PBE0 run on LaBi2FeO6 in R3, at 5 GPa finished: calculated band gap = 3.91 eV
SCAN run on HfSiC2 in P63mc finished: calculated band gap = 1.34 eV
DFT (LDA) run on intermetallic ThFe2 in Fd-3m, pressure: 3 GPa finished: calculated band gap = 0.00 eV
HSE06@PBE run on Ga2AsCl in Pmn21, biaxially strained by +1% in the (001) plane finished: calculated band gap = 1.36 eV